First-principles data

DFT-PBEsol gives the (0001) surface of Pd3Ag in P63/mmc (4.6 Å film) a density of states within about 0.2 eV of the Fermi level of 1.438 states/eV per atom. rev-vdW-DF2 gives an ultrathin sheet of rhombohedral Mg₂SeI₂ in R3̄m (3 layers) an ionization potential of 6.28 eV. DFT-PBEsol gives N-site C (next to 1 Hf and 5 Zr) in tetragonal Hf₂Zr₃NbN₆ in P4mm (16.7% C) a density of states within about 0.4 eV of the Fermi level of 0.291 states/eV per atom. DFT-r2SCAN gives orthorhombic ScGe₂ in Cmcm a volume of 18.4 Å³ per atom.